{"compound": "hydroxylated (-111) surface of monoclinic HfO₂ with 2.3 terminal and 2.3 bridging OH groups per nm²", "system": "surface Hf atom (bonded to 7 O, and to F of the adsorbate; 1.9 Å below the adsorbate-free surface's top heavy atom) beside reacted ClF3 (split into ClF2 (on Hf) and F (on Hf)), at a coverage of 0.76/nm²", "method": "PBEsol ΔSCF on r2SCAN+rVV10 geometries", "remark": "its lab check passed, but had no case like this; other products may be lower; less sure for a transition metal in a compound", "core-level Hf 4f7/2 binding-energy shift (relative to the substrate's own line) [eV]": 0.56}